DFT results

- 3C-SiC (space group F-43m) doped with 1.5×10²¹ cm⁻³ Mn occupying 3.12% of the Si sites, non-SOC calculation, ordered array of neutral impurities, host at its undoped r2SCAN lattice constants: r²SCAN (remark: not checked against measurements) theoretical mean E − E_VBM of the lowest majority-spin Mn d level in the gap 1.43 eV, theoretical bottom of the lowest majority-spin Mn d level in the gap (above the valence band edge) 1.26 eV, theoretical top of the lowest majority-spin manganese d state in the gap, referenced to the valence band top 1.63 eV, occupation of the lowest majority-spin Mn d level in the band gap 51 %, share on Mn of the lowest majority-spin Mn d level in the gap 48 %